Computed values

## orthorhombic Ca3Cu2O5 (space group Immm, orthorhombic)
Boltzmann equation in r²SCAN+U results
κC/(κP + κC) at T = 300 K (r2SCAN+U phonon BTE): 8.01 %
mean relative phonon linewidth at 300 K (BTE, r2SCAN+U): 2.59 %

## monoclinic Y2Ge2O7 (yttrium digermanate) (space group P21/c, monoclinic)
r2SCAN results
density ρ: 4.72 g cm⁻³
energy relative to competing phases: 28 meV atom⁻¹
cohesive energy Ec: 6.09 eV/atom

## hexagonal LiBaP (space group P-6m2, hexagonal)
r2SCAN results
theoretical minimum direct band gap: 1.06 eV

## monoclinic Na5TaO5 (space group C2/c, monoclinic)
r2SCAN results
shear modulus: 32 GPa
Young's modulus (Y): 82 GPa

## monoclinic Hf5NbC6 (space group C2/m, monoclinic)
r2SCAN results
plasma energy ħω_p (r2SCAN): 4.60 eV
ρ(300 K) for 8 nm × 8 nm wire from r2SCAN: 39.5 uOhm cm
phonon-limited resistivity at 77 K from the Ziman formula (r2SCAN): 1.47 uOhm cm
Drude scattering time τ at 300 K: 14.1 fs
r2SCAN phonon-limited TCR at 300 K: 0.482 % per K
r2SCAN electrical resistivity anisotropy ratio (max/min): 1.09

## inverse spinel MgGa2O4 (space group Imma)
r²SCAN+U results
net spin moment: 0.00 μ_B/atom

## hexagonal ScSnH (space group P-6m2, hexagonal)
r2SCAN results
theoretical electronic band gap: 0.00 eV

## monoclinic MgTiN2 (space group P2/c, monoclinic)
r2SCAN results
shear modulus: 164 GPa
Young's modulus (Y): 385 GPa

## hexagonal Au2HgGa2 (space group P63/mmc, hexagonal), gap: HSE06
an index that was given by hand results
remark: with an index that was given by hand
mask-induced best-focus difference between two pitches: 13.3 nm
thickness giving an optical density (OD) of 3 at a wavelength of 193 nm: 77 nm
image contrast of the mask's dense lines: 94.6 %
n_film(193 nm): 1.02
film k at 193 nm: 1.47

## wolframite indium orthoniobate
r²SCAN+rVV10 results
density ρ: 6.27 g cm⁻³
energy relative to competing phases: -58 meV atom⁻¹
cohesive energy Ec: 6.03 eV/atom

## MgSn2Bi2 (space group Cmc21), (021) surface
r2SCAN results
surface energy σ: 0.26 J/m²

## cation-ordered orthorhombic zinc titanium nitride
Boltzmann equation in r²SCAN results
Wigner coherence term as a fraction of the total lattice thermal conductivity at 300 K (r2SCAN, Boltzmann transport): 0.89 %
r2SCAN Boltzmann-transport lattice thermal conductivity anisotropy (highest/lowest direction) at 300 K: 1.01
lattice thermal conductivity along the least conductive direction at 300 K (BTE, r2SCAN): 24.64 W/mK
mean relative phonon linewidth at 300 K (BTE, r2SCAN): 1.22 %
Tr(κL)/3 (r2SCAN, T = 300 K): 24.76 W/mK

## cubic Ca4Ru6O19 (space group I23, cubic)
r2SCAN results
enthalpy of formation: -1.70 eV/atom

## cubic ordered Ga0.875Al0.125As (space group F-43m, cubic)
r2SCAN results
shear modulus: 47 GPa
Young's modulus (Y): 117 GPa

## monoclinic Ag2HgGeTe3S (space group Cm, monoclinic)
r²SCANh results
net spin moment: 0.00 μ_B/atom

## tetragonal Pd2CuCd (space group I4/mmm, tetragonal)
r2SCAN results
enthalpy of formation: -0.29 eV/atom

## rhombohedral Ti2Ni3Cu3 (space group R32, rhombohedral)
r2SCAN results
volume per atom: 12.2 Å^3/atom

## KAuSe2 (space group P4/mbm)
HSE06 results
theoretical electronic band gap: 1.59 eV

## rhombohedral Ba3Ir2O9 (space group R-3c, rhombohedral)
r2SCAN results
enthalpy of formation: -1.92 eV/atom

## monoclinic Sc5SiSe5 (space group Cm, monoclinic), (10-1) face
r2SCAN results
surface energy σ: 0.55 J/m²

## cubic ordered Ga0.75Al0.25P (space group P-43m, cubic)
ensemble Monte Carlo (on r²SCAN's valleys corrected by HSE06) results
(v_peak − vd(2E_peak))/v_peak for electrons at 600 K: 14 %
peak electron drift velocity at 600 K: 0.644 10⁷ cm/s
electric field to reach 90% of the maximum electron drift velocity at 600 K: 120 kV/cm
Monte Carlo electron mobility along the field at 600 K: 76 cm²/Vs
average electron energy at 100 kV/cm and 600 K: 0.138 eV
average electron velocity over the first 50 nm at 100 kV/cm and 600 K: 0.54 10⁷ cm/s

## monoclinic YScSiO5 (space group C2/c, monoclinic)
HSE06 results
theoretical electronic band gap: 6.55 eV

## orthorhombic La3Pd2Sn3 (space group Cmcm, orthorhombic)
r2SCAN results
density ρ: 7.69 g cm⁻³
energy relative to competing phases: 10 meV atom⁻¹
cohesive energy Ec: 4.66 eV/atom
DOS(EF): 0.39 per eV per atom

## Al2VO5 (space group Cmcm)
Boltzmann equation in r²SCAN+U results
mean relative phonon linewidth at 300 K (BTE, r2SCAN+U): 8.41 %

## rhombohedral MgB9N (space group R-3m, rhombohedral)
r2SCAN results
shear modulus: 179 GPa
Young's modulus (Y): 421 GPa

## rhombohedral La6TcO12 (space group R-3, rhombohedral)
r2SCAN results
density ρ: 6.15 g cm⁻³
energy relative to competing phases: 6 meV atom⁻¹
cohesive energy Ec: 6.64 eV/atom

## KGaSb4 (space group Pnma)
r²SCAN+rVV10 results
compression modulus: 26 GPa

## LaAg4Ga2 (space group Cmmm)
PBEsol results
volume per atom: 19.4 Å^3/atom

## orthorhombic lanthanum lutetium oxide
Meep, on r²SCAN with the gap of HSE06 results
wire-grid polarizer extinction ratio at 193 nm: 1.5 dB
wire-grid transmittance T at λ = 193 nm: 84 %

## monoclinic Ca4Au5Ge3 (space group Cm, monoclinic)
r2SCAN results
net spin moment: 0.00 μ_B/atom

## rhombohedral Co4Ga3Ge (space group R3, rhombohedral)
r2SCAN results
enthalpy of formation: -0.11 eV/atom

## bismuthinite (bismuth trisulfide)
HSE06 results
theoretical minimum direct band gap: 2.00 eV
experimental value: Bi2S3 (Pnma): smallest direct gap 1.7 eV (electrodeposited film)